DFT results

r²SCAN+D4 run on CaLa2ThN4 in I4/mmm, (100) face, 10.2 Å film finished: CBM depth below vacuum = 1.4 eV
r²SCAN+rVV10 run on rock-salt CaO finished: theoretical maximum gap around the Fermi energy = 4.162 eV, theoretical E_LUMO − E_HOMO = 4.162 eV [expt.: band gap = 7.03 eV]
r²SCAN+SOC run on Nb5SiAs2 in I4/mcm, (101) face, 11.4 Å film finished: E_vac − EF = 4.0 eV
PBEsol+DMFT run on Nb2O5 in P-1, substitutional Ni on the Nb site, 1 in 8 finished: largest screened d-shell local moment in the paramagnetic phase = 0.809 μ_B, instantaneous d-shell moment (maximum over sites) = 1.313 μ_B